Crystal & Space group & System & Method & ΔE$_{ads}$(CO) at a metal/metalloid cation site [eV] \\
\hline
PtCe$_{4}$O$_{9}$ (133) & Fmmm & on: cation & DFT (r2SCAN) & -2.77 \\